formula	system	functional	remark	result
bare amorphous Al2O3	surface O atom (bonded to 2 Al, and to Ga of the adsorbate; 0.2 Å below the adsorbate-free surface's top heavy atom) beside reacted GaMe3 (split into C2H6Ga (on O) and CH3 (on Al)), coverage 0.90 per nm²	r2SCAN on r2SCAN+rVV10 geometries	one small patch, and a learned potential made the glass; other products may be lower	Bader charge of O (ground state) -1.54 e; Bader charge of O (with the core hole, counting its charge) -0.89 e
amorphous Ga-Zn oxide (Ga:Zn = 5:1)	H atom (neighbours Ga at 1.71 Å (which has 4 O), Zn at 1.74 Å (4 O); nearest O at 2.56 and 2.57 Å) at interstitial H (charge -1; as H on metal; nearest metals Ga at 1.7 Å, Zn at 1.7 Å, Ga at 3.0 Å, Ga at 3.1 Å and Ga at 3.2 Å)	LAK on r2SCAN geometries	such values missed their lab check, which had only other elements; a learned potential made the glass; usually not the lowest form at this charge; includes a lasting rearrangement of the glass	quadrupole coupling C_Q of ²H 0.071 MHz; field-gradient asymmetry η 0.14